Within optB88-vdW, CoPS3 [C2/m] is found to have a formation energy per atom of -0.28 eV atom⁻¹.

Within HSE06, corrected for spin-orbit coupling, manganese bismuth telluride (Bi$_2$MnTe$_4$) [R$\bar{3}$m, No. 166] is found to have a formation energy per atom of -0.32 eV atom⁻¹.

β-cadmium tellurite [Pnma, No. 62] was studied in revPBE, where its formation energy per atom equals -0.96 eV atom⁻¹. Experimentally, CdTeO3 (phase not stated) has a formation enthalpy of -645.6 kJ/mol (crystalline).

indium(III) chloride (InCl$_3$) [C2/m, No. 12] was studied in BEEF-vdW, where its formation energy per atom equals -1.25 eV atom⁻¹. Experiment gives it a formation enthalpy of -128.4 kcal/mol (298 K).